First-principles data

compound	symmetry	theory	conduction-band effective mass along a [m_0]	electron effective mass along [001] [m_0]	m_e*[010] [m_0]
Cs2KAlP2	Ibam	r2SCAN+rVV10	0.30	0.43	0.44